Calculations on BiSnHgP (space group I212121) with DFT (PBEsol) yield a polycrystalline shear modulus in the Voigt-Reuss-Hill approximation of 10.43 GPa, an E_VRH of 28.93 GPa, a νH of 0.387, a longitudinal wave velocity of the polycrystalline aggregate of 2.716 km/s, an aggregate shear-wave velocity VS of 1.168 km/s and an elastic-constant Debye temperature TD of 126.0 K.

Calculations on W2TaHfSi2 (space group Fmm2) with MACE-MPA-0 (machine-learned potential) yield a mean atomic volume of 15.6 Å^3/atom.